Calculated properties

crystal  symmetry  functional  mean V Bader volume [Å³]  mean Cr Bader volume [Å³]  mean Ni Bader volume [Å³]
Ni$_{6}$CrV  Amm2  DFT-r2SCAN  9.4  10.1  11.5